DFT results

| formula | method | remark | activation barrier with respect to the separately adsorbed reactants [eV] |
|---|---|---|---|
| elementary step MoBr4* + SiI3* → MoBr3* + SiBrI3* on Si-terminated tetragonal MoSi2(112) | RPBE//rev-vdW-DF2 | close to its periodic image, so may depend on the cell's size; the path may rise further; only an estimate, as no saddle converged | 1.81 |